DFT results

We ran RPBE at r2SCAN's lattice on Na on Ga's site in wurtzite GaN in P63mc (charge +1, C3v symmetry) (remark: the ground state's spin is unsure) and found that its ⟨d(Na–N)⟩ over 4 N neighbors of the defect Na is 2.208 angstrom.